DFT results

At the TASK on r2SCAN geometries level, S-doped GaSb (F-43m, 2.7×10²⁰ cm⁻³, 1.56% of Sb sites substituted) (neutral dopants in a periodic supercell, lattice constants fixed at the undoped r2SCAN+rVV10 values, without SOC) (remark: not checked against measurements; the conduction band edge is ill-defined) shows a conduction band edge shift ΔE<sub>c</sub> on doping (lowest split level) of -0.318 eV, an unfolded spectral weight of the lowest component of the split conduction band minimum of 47 %, a doping-induced shift of the second-lowest level of the split conduction band edge of 0.095 eV and a spectral weight (split conduction band edge, 2nd-lowest level) of 46 %.
At the HSE06 on r2SCAN geometries level, O-doped SiGe (F-43m, 6.25% of Si sites substituted, 1.5×10²¹ cm⁻³) (ordered alloy, periodic array of neutral dopants, at the undoped r2SCAN lattice, site symmetry mm2, no spin-orbit coupling) (remark: not checked against measurements; the host is distorted throughout the cell; another form is close in energy, and other methods may prefer it) shows a conduction band edge shift ΔE<sub>c</sub> on doping (lowest split level) of -0.359 eV, an unfolded spectral weight of the lowest component of the split conduction band minimum of 9 %, a doping-induced shift of the second-lowest level of the split conduction band edge of 0.319 eV and a spectral weight (split conduction band edge, 2nd-lowest level) of 75 %.
At the HSE06 on r2SCAN geometries level, Pb-doped In<sub>2</sub>O<sub>3</sub> (Ia-3, 9.5×10²⁰ cm⁻³, 3.12% of In sites substituted) (neutral impurity under periodic boundary conditions, site surrounded by 6 O, site-symmetry group 2, cell held at the undoped r2SCAN lattice, without spin-orbit coupling) (remark: not checked against measurements; another form is close in energy, and other methods may prefer it; its carriers are neither clearly free nor bound; the conduction band edge is ill-defined) shows an energy shift upon doping of the lowest majority-spin level of the split conduction band minimum of -0.558 eV, a spectral weight of the lowest CBM-derived majority-spin level of 76 %, a shift of the second-lowest majority-spin component of the split CBM relative to the undoped CBM of 1.058 eV and a spectral weight of the second-lowest level into which the conduction band edge splits, majority spin of 23 %.
According to TASK on r2SCAN geometries, Sn-doped cubic SrTiO<sub>3</sub> (Pm-3m) with 6.25% of the Ti sites substituted (1.0×10²¹ cm⁻³) (periodic dopants in charge state q = 0, undoped lattice parameters from r2SCAN, w/o SOC) (remark: not checked against measurements; forms that distort the whole host were lower) has a conduction band edge shift ΔE<sub>c</sub> on doping (lowest split level) of 0.054 eV, an unfolded spectral weight of the lowest component of the split conduction band minimum of 72 %, a doping-induced shift of the second-lowest level of the split conduction band edge of 0.334 eV and a spectral weight (split conduction band edge, 2nd-lowest level) of 21 %.
According to TASK on r2SCAN+rVV10 geometries, 2H-MoS2 (P63/mmc) with Te on 6.25% of the S sites (2.3×10²¹ cm⁻³) (bulk layered crystal, periodic array of neutral dopants, at the undoped r2SCAN+rVV10 lattice, no spin-orbit coupling) (remark: not checked against measurements) has a conduction band edge shift ΔE<sub>c</sub> on doping (lowest split level) of -0.103 eV, an unfolded spectral weight of the lowest component of the split conduction band minimum of 51 %, a doping-induced shift of the second-lowest level of the split conduction band edge of -0.013 eV and a spectral weight (split conduction band edge, 2nd-lowest level) of 42 %.
According to r2SCAN on r2SCAN+rVV10 geometries, oxygen-doped 2H-MoTe<sub>2</sub> (P63/mmc) at a doping level of 5.4×10²⁰ atoms/cm³ (2.08% Te-site substitution) (bulk layered host at its undoped r2SCAN+rVV10 lattice constants, regularly spaced neutral dopants, without spin-orbit effects) (remark: not checked against measurements) has a conduction band edge shift ΔE<sub>c</sub> on doping (lowest split level) of 0.016 eV, an unfolded spectral weight of the lowest component of the split conduction band minimum of 60 %, a doping-induced shift of the second-lowest level of the split conduction band edge of 0.090 eV and a spectral weight (split conduction band edge, 2nd-lowest level) of 32 %.
At the HSE06 on r2SCAN geometries level, P63mc 4H-SiC with 2.78% Ti occupancy of the Si sublattice (1.3×10²¹ cm⁻³) (neutral dopant in a periodic supercell, quasi-cubic site with 4 C neighbors, undoped r2SCAN lattice parameters, 3m site symmetry, without SOC) (remark: not checked against measurements; another form is close in energy, and other methods may prefer it) shows a conduction band edge shift ΔE<sub>c</sub> on doping (lowest split level) of -0.183 eV, an unfolded spectral weight of the lowest component of the split conduction band minimum of 53 %, a doping-induced shift of the second-lowest level of the split conduction band edge of 0.096 eV and a spectral weight (split conduction band edge, 2nd-lowest level) of 35 %.